crystal, symmetry, system, method, remark, result
hexagonal lanthanum oxide, -, "nitrogen–fluorine complex (N_O–F_O), charge -1, spin 1/2, on the O site with 6 La at a mean 2.73 Å and the O site with 4 La at a mean 2.39 Å, about Cs symmetry, nucleus: N with 4 La at 2.30 to 2.40 Å, part of the defect, 4.63 Å from the atom with the most spin", PBEsol on HSE06 geometries, this charge is never the stable one; the defect's images may have set the spin's place, isotropic ¹⁴N hfcc -0.02 MHz; ¹⁴N dipolar HFCC A_dip (A∥ = A_iso + 2A_dip) 1.28 MHz; ¹⁴N nuclear quadrupole coupling constant 0.82 MHz; N↑ − N↓ in the atom's Voronoi cell 0.049 electrons
BAs (boron arsenide), #216, "interstitial beryllium at the 30° Shockley partial with an arsenic core, Burgers vector 1/6⟨112⟩, line along ⟨110⟩, glide plane (111), core structure: glide set, with its core atoms paired along the line, one defect per 13.5 Å of line", HSE06 on r²SCAN geometries, the same calculation in r2SCAN missed its lab check in Si, "defect–dislocation interaction energy at E_F = E_g/2 above the VBM, attraction counted as positive, charge 0 at the core and +2 in bulk 2.20 eV; binding energy to the dislocation in charge state 0 (positive = attractive) 3.25 eV"
reaction Ru(CH2CHCHCH2)(PhEt)(g) + 8 N2O(g) → Ru(s) + PhEt(g) + 4 CO2(g) + 3 H2(g) + 8 N2(g), -, PhEt: ethylbenzene, optB88-vdW//rev-vdW-DF2, "this method missed its lab check, putting depositions too far uphill", reaction energy without zero-point or thermal corrections -20.10 eV; ΔG at 200 °C with each gas at 1 bar -25.70 eV; ΔG at 300 °C with each gas at 1 bar -26.69 eV; ΔG at 400 °C with each gas at 1 bar -27.69 eV
"elementary step NiCl2(ads) → NiCl(ads) + Cl(ads) on N(CH3)2-precovered (3.8 nm⁻²) δ-Ni2Si(100) with Ni termination, indexed in the b < a < c setting", -, periodic surface cell of 1.05 square nanometres, rev-vdW-DF2, "this method missed its lab check on clean surfaces' barriers; the surface itself rearranges; the layer rearranges into a higher form than its reference, and a lower one may exist", "activation energy (E_a) relative to the adsorbed reactant state 0.11 eV; energy of the activated complex relative to the reactant in the gas phase -3.02 eV; transition-state destabilisation relative to the clean surface, both energies referenced to the gas (positive = less stable) 0.65 eV"
amorphous 3:1:2 indium-gallium-zinc oxide, -, "In atom (bonded to 6 O; 2.37 Å from the defect) at interstitial H (charge +1; as a hydroxyl; nearest metals In at 2.4 Å, In at 2.4 Å, Ga at 2.4 Å, Zn at 2.6 Å and Zn at 3.2 Å)", r2SCAN, "such values missed their lab check, which had only other elements; a learned potential made the glass", ¹¹⁵In NQCC (C_Q) 169 MHz; quadrupole asymmetry parameter η 0.72
monoclinic hafnium oxide, -, "tungsten–silicon complex (W_Hf–Si_Hf), spin-polarized, total moment 1 μB at charge state +3 and 0 μB at charge state +2", DD-r²SCAN, the same atoms are lower as another defect, total mass-weighted distortion ΔQ (+3/+2) 3.42 amu^½ Å; largest single-atom relaxation between charge states +3 and +2 0.21 Å
antipolar Pbca ZrO2 (210) slab in vacuum (8 cation layers), -, "H2O adsorbed on both surfaces at 3 per 74 Å² each, indexed to lattice parameters 10.1, 5.3 and 5.1 Å", one-shot HSE06 on r²SCAN+rVV10 orbitals and geometries, not checked against measurements, excess energy over the bulk monoclinic (P21/c) polymorph and free H2O molecules at 0 K 178.9 meV per cation; ΔE_bulk of the parent phase relative to the m-phase (P21/c) 54.5 meV per cation
α-gallium nitride, -, "nitrogen–scandium complex (N_i–Sc_Ga), charge 0, C1 but nearly Cs symmetry, local vibrational mode: the 3rd highest of 3, in a phonon gap", RPBE at r²SCAN's lattice, "its lab check passed, but had no case like this", wave number within the harmonic approximation 385 cm^-1
α-alumina, #167, "vacancy–calcium complex (V_O–Ca_Al), charge +2, spin 1/2, about C1 symmetry, nucleus: O with 4 Al at 1.87 to 2.01 Å, 2.52 Å from the atom with the most spin", r²SCAN on HSE06 geometries, -, e²qQ/h for ¹⁷O -0.98 MHz; N↑ − N↓ in the atom's Voronoi cell 0.123 electrons
"fluorinated rutile GeO2(110), with 5.6 terminal F and 5.6 bridging F per nm²", -, "recoil ejection of GeF from the surface, kick along the outward normal to the group GeF as a whole with ligands that it shared with its neighbours, which has 4 Ge-O, 1 Ge-F and 1 F-Ge bonds to the surface and whose Ge lies 1.96 Å below the highest atom, 1.07 nm² cell at 0 K, one trajectory after a recoil of 18.0 eV, the departing fragment being the kicked atoms with any ligands that hung on them, less any that have broken away", r²SCAN molecular dynamics, -, restoring force on the departing fragment at 101.33 fs -0.54 eV/Å
WC (tungsten carbide), #187, "WC structure, under uniaxial compressive stress along [0001]", r2SCAN, not checked against measurements, ideal strength in compression (first peak of true stress vs. strain) 237.3 GPa; compressive ε_eng at σ_peak 18 %; ideal strength normalized by Young's modulus 0.254
c-silicon, -, "fluorine–platinum complex (F_i–Pt_Si), most stable configuration of each charge state", DD-r²SCAN, -, (0/-1) level relative to the valence band maximum 0.72 eV; ∂(ε(0/-1) − E_VBM)/∂P -32 meV/GPa; d[E_C − ε(0/-1)]/dP 15 meV/GPa
ZrSiO4, I41/amd, interstitial W, DD-RSH-CAM, -, W–O nearest-neighbour bond length for charge +4 1.76 Å
gas-phase dissociation VCp(OH)⁻ → VCp⁻ + OH, -, -, ωB97M-V//ωB97X-D3(BJ), not checked against measurements; a ground state's spin is unsure; the ion is at best metastable, ΔE of dissociation at 0 K 4.80 eV
β-gallium oxide, #12, "vacancy–beryllium complex (V_O–Be_Ga), 4 O around the Ga site (mean 1.84 Å) and 3 Ga around the O site (mean 1.91 Å), M = 1 μ_B for charge 0, 0 μ_B for charge -1, charge -1 in its metastable form", r2SCAN, one charge is never the lowest (negative U), total mass-weighted distortion ΔQ (0/-1) 5.54 amu^½ Å; largest single-atom relaxation between charge states 0 and -1 0.44 Å
a 2-atom Fe cluster on α-cristobalite SiO2(101) with 4.9 single silanols per nm², -, unreacted with the surface, PBEsol, the same calculation in r2SCAN+rVV10 missed its lab check; may include a change of the surface itself; rests on an intact structure that is metastable against reacting with the surface, energy difference between heaped or upright and flat-lying structures (former minus latter) -0.21 eV
amorphous 1:3:6 indium-gallium-zinc oxide, -, "Zn atom (bonded to 4 O; 3.77 Å from the defect) at an O vacancy (charge 0; the missing O was bonded to 1 Ga and 2 Zn; nearest metals Zn at 1.3 Å, Ga at 1.6 Å, Ga at 2.8 Å, Zn at 2.9 Å and Zn at 3.4 Å)", r2SCAN, "such values missed their lab check; a learned potential made the glass; the sign means little, as η is near 1", ⁶⁷Zn quadrupolar coupling constant C_Q 17.8 MHz; quadrupole asymmetry parameter η 0.99
clean (110) GaP, -, "reaction GaCl3(g) → GaCl2* + Cl* (dissociative adsorption; GaCl2 goes to the P atom and Cl to the Ga atom) at two bonded surface atoms (bare Ga and bare P), computational cell spanning 1.25 nm^2", r²SCAN+rVV10, -, "zero-point vibrational energy (ZPVE) correction to the barrier from the adsorbed state -0.01 eV; zero-point vibrational energy (ZPVE) correction to the transition state energy with respect to the isolated reactants 0.02 eV; change in zero-point energy upon adsorption, before any reaction 0.03 eV; ΔZPE of reaction from the separated reactants to the product 0.02 eV"
"(111)-stacked superlattice of MgO and ZnO, both in the sodium chloride structure", -, "alternating slabs of 2 and 1 cation planes, no applied stress, P-3m1, pseudocubic basis (a ≤ b ≤ c), constant-strain value for one domain at 0 K", r²SCAN+rVV10 with PBEsol's Born charges and ε∞, "not checked against measurements; r2SCAN+rVV10 misses the rise in permittivity seen in real (Be,Mg)O films", "relative permittivity perpendicular to the layers, evaluated between ±1 MV/cm 11.8; ΔP_⊥ at an out-of-plane field of 1 MV/cm 0.96 μC/cm²; energy storage density at 1 MV/cm perpendicular to the layers 0.48 J/cm³"
single Pd atom adsorbed at a close-packed step of V(110), -, -, RPBE, the program warned about an electronic state, energy change on moving from the terrace to the foot of the step -0.331 eV
IrSi (iridium monosilicide), #62, "MnP prototype, b < a < c setting, [010] tensile loading, other stresses relaxed to zero", r2SCAN, past the first instability in r2SCAN, "minimum phonon frequency over q-points commensurate with a small supercell at a tensile strain of 17.5% (excluding acoustic modes at Γ, imaginary given as negative) -0.78 THz; minimum phonon frequency over q-points commensurate with a small supercell at a tensile strain of 20% (excluding acoustic modes at Γ, imaginary given as negative) -1.37 THz; minimum phonon frequency over q-points commensurate with a small supercell at a tensile strain of 22.5% (excluding acoustic modes at Γ, imaginary given as negative) -1.76 THz; minimum phonon frequency over q-points commensurate with a small supercell at a tensile strain of 25% (excluding acoustic modes at Γ, imaginary given as negative) -2.02 THz"
rutile TiO2, P42/mnm, "Re on Ti's site, charge +3", r2SCAN, such values missed their lab check, "oxygen 1s initial-state core-level shift (CLS) in binding energy with respect to the pristine crystal, for the one atom with the lower value among 2 inequivalent types 1.9 Å from the center of the defect 0.83 eV; mean O 1s BE shift vs. defect-free bulk in the initial-state approximation (4 atoms 1.9 Å from the defect centre, higher-valued of 2 groups at this distance) 0.95 eV; O 1s E_B(defective) − E_B(pristine) in the initial-state picture for an atom 2.0 Å from the defect centre 0.43 eV; O 1s BE(defective) − BE(pristine), initial state only, 4-atom mean for the lower-valued of 2 kinds of site at 3.5 Å from the defect centre -0.09 eV; mean O 1s BE shift vs. defect-free bulk in the initial-state approximation (3 atoms 3.5 Å from the defect centre, higher-valued of 2 groups at this distance) 0.01 eV; initial-state contribution to the O 1s XPS binding-energy shift from the pristine crystal, averaged over 2 atoms 4.6 Å from the defect centre 0.17 eV"
wurtzite aluminum nitride, #186, "substitutional antimony on the nitrogen site (Sb_N), spin magnetic moments of 1 and 0 μB in charge states +5 and +4, respectively, metastable in charge state +4", r2SCAN, one charge is never the lowest (negative U); the spin is unsure; an unsure charge correction; such energies were too low in their lab check, vertical emission energy for recombination of a conduction band electron with the defect in charge state +5 3.47 eV; vertical photoionization energy for hole emission from charge state +5 1.43 eV
a C vacancy near the interface of SiO2 on 4H-SiC(1-100), -, "2.0 Å into the 4H-SiC from interface 1, at a site bonded to 4 Si", r2SCAN, one site in one model; the defect moves or rebonds away from this site; the same calculation in HSE06 missed its lab check, "ε(+1/0) − E_VBM, 4H-SiC 1.69 eV"